DFT results

* rhombohedral Ir2 Sc4 Si1 (No. 166), (0001) surface plane, slab thickness = 14.6 Å: MACE-MPA-0 (machine-learned potential) surface energy per unit area 1.11 J m-2